Crystal & Symmetry & Theory & Formation energy [eV/atom] \\
\hline
TaSi$_{3}$C$_{2}$Ge$_{2}$ & #35 & PET-MAD-S 1.6 (machine-learned potential) & 0.27 \\
Zr$_{2}$HF & #115 & GGA-PBEsol & -1.25 \\